Simulation summary

Q: What does r2SCAN give for K6OTe2 [Fm-3m] (remark: doubtful)?
A: The directional harmonic mean hole mass ⟨1/mh*⟩⁻¹ is 0.813 mₑ.